Computed values

trigonal NaLiTa$_2$S$_4$ (No. 164), (11-20) surface plane, 8.3 Å thin film
functional: LDA (VWN)
remark: doubtful: it includes the strain energy of another functional's geometry
surface energy per unit area: 1.8 J/m2

orthorhombic CoPt$_2$Cu$_4$ (No. 71), (010) surface plane, 3.6 Å thin film
functional: DFT-r2SCAN
surface energy per unit area: 1.9 J/m2